Simulation summary

* tetragonal Na2PdF4 [P4/mmm, no. 123]: r2SCAN+rVV10 magnetization M 0.00 μ_B/atom
* Ba2AcBiO6 [Pc]: r2SCAN V/N 17.9 Å³/atom
* cubic Cs2ZrI6: r2SCAN+rVV10 theoretical density 4.73 g/cm3, energy relative to competing phases -82 meV/atom, cohesive energy per atom 3.26 eV atom⁻¹
* Li5Fe6P6 [Cmm2]: r2SCAN V/N 14.8 Å³/atom
* Cs7Fe4As4Br5 [P4/mmm], double counting: following, kelvin: 600: PBEsol+DMFT at 600 K, paramagnetic paramagnetic DMFT band gap 0.0 eV, largest long-lived local moment along one axis in paramagnetic DMFT 3.5 Bohr magnetons, largest unscreened (instantaneous) local moment along one axis within DMFT 3.61 Bohr magnetons
* monoclinic Rb2La2ZnTe5 [C2/m, no. 12]: r2SCAN+rVV10 calculated band gap 1.96 eV
* cubic Li9Mg7N8 [F-43m, no. 216]: r2SCAN theoretical density 2.36 g/cm3, cohesive energy per atom 3.38 eV atom⁻¹, electronic DOS g(E_F) 0.29 per eV per atom
* tetragonal Ho2Cu3AuSi4 [P-4m2, no. 115]: r2SCAN (remark: 4f levels left out) calculated band gap 0.00 eV